## YSc2InN4(100) surface (#139), 11.6 Å film
HSEsol results
electron affinity: 2.40 eV

## Sb2SeSTe (#10), 2D sheet, 3 layers
PBE+D3(BJ) results
electron affinity: 4.74 eV